Simulation summary

Within an optimally tuned hybrid (PBE-based, with a spin-orbit correction), orthorhombic Cd4TeSe3 (Pmm2, no. 25) is found to have a calculated excess of the least direct gap over the band gap, by the optimally tuned hybrid of 0.00 eV.
orthorhombic AuBiSe (Pca21, no. 29) was studied in r2SCAN+D4, where its density equals 9.85 g/cm³ and its energy above competing phases equals 103 meV/atom.
Within r²SCAN, chalcopyrite GaCuS2 (I-42d, no. 122) is found to have a density of 4.41 g/cm³, an energy above competing phases of -69 meV/atom and a cohesive energy of 3.86 eV/atom. Experimentally, it has a density of 4.45 g/cm³ (single crystal).
orthorhombic Fe10Sr10O29 (Pmmm, no. 47) was studied in r2SCAN+U, where its density equals 5.48 g/cm³, its energy above competing phases equals 7 meV/atom and its states at Fermi level equals 0.10 per eV per atom.
Within r2SCAN+rVV10, tetragonal Ag6CaGe2 (112) (P4/mmm, no. 123) is found to have a surface energy of 1.02 J/m².
Within r2SCAN+rVV10, rhombohedral Cd4RbAs3 (R-3m, no. 166) is found to have a density of 5.90 g/cm³, an energy above competing phases of -9 meV/atom, a cohesive energy of 2.25 eV/atom and a states at Fermi level of 0.01 per eV per atom.
Within r²SCAN, cubic Sn4CuS8 (F-43m, no. 216) is found to have a least plasma energy over polarisations of 2.62 eV, a ratio of the second-greatest to the greatest of the three principal plasma energies of 1, a share of sunlight that a flat surface absorbs of 73 %, a transmittance of daylight through a film 10 nm thick of 68 %, a plasmonic quality −ε1/ε2 at 633 nm of 0.00 and a reflectance at 633 nm of 23 %.
Within r2SCAN, harmonic, ScNiBC (P4/nmm) is found to have a top of the phonon spectrum by r2SCAN of 1161 cm⁻¹, a lowest phonon among the waves that double the cell (negative if imaginary) by r2SCAN of 73 cm⁻¹, a ratio of the lowest phonon gap's upper edge to its lower (1 if there is no gap) by r2SCAN of 1.2 and a harmonic heat capacity per volume at 298 K by r2SCAN of 2.864 MJ/(m³·K).
Within r²SCAN, rhombohedral ScY3O6 (R-3, no. 148) is found to have a volume of 14.1 Å³ per atom.
tetragonal Al2MgGeN4 (I-42m, no. 121) was studied in Boltzmann equation in r2SCAN, where its share of the lattice thermal conductivity that is tunnelling between modes at 300 K by the Boltzmann equation in r2SCAN equals 0.18 %, its ratio of the best direction's lattice thermal conductivity to the worst's at 300 K by the Boltzmann equation in r2SCAN equals 1.04, its lattice thermal conductivity in its worst direction at 300 K by the Boltzmann equation in r2SCAN equals 90.02 W/(m K), its mean width of the phonons, as a share of their frequency, at 300 K by the Boltzmann equation in r2SCAN equals 0.25 % and its mean lattice thermal conductivity at 300 K by the Boltzmann equation in r2SCAN equals 92.40 W/(m K).
orthorhombic V5B6 (Cmmm, no. 65) was studied in phonons alone in r2SCAN, at 300 K, where its mean free path of electrons at 300 K in r2SCAN, with any correction for spin-orbit coupling equals 10.2 nm and its phonon-limited resistivity at 300 K equals 12.57 μΩ cm.
monoclinic Cd2Si2AsP3 (C2, no. 5) was studied in an optimally tuned hybrid (PBE-based), where its tuned share of exact exchange at short range equals 22.5 % and its spread of the Wannier function that it's tuned on equals 3.23 Å².
tetragonal NiMg4Li3 (100) (P4/mmm, no. 123) (ISPIN = 1) was studied in r²SCAN, where its surface energy equals 0.64 J/m².
Within r²SCAN, the (100) surface of Fe6SiB2 (Immm) is found to have a surface energy of 2.41 J/m².
Within r²SCAN, orthorhombic InBiBa2Se5 (112) (Cmc21, no. 36) is found to have a surface energy of 0.50 J/m².
Within r2SCAN+DMFT at 600 K with a fixed double counting, trigonal Co4H (P-3m1, no. 164) is found to have a daylight transmittance of a metal's 10 nm film by DMFT of 22 %, a paramagnet's gap in DMFT's optics of 0.0 eV, a weight of the conductivity under 0.5 eV by DMFT, as a share of the bands' of 74 %, an absorption coefficient at 5000 nm by DMFT of 47.6 per μm, a reflectance at 5000 nm by DMFT of 92 % and a solar absorptance of a flat surface by DMFT of 26.4 %.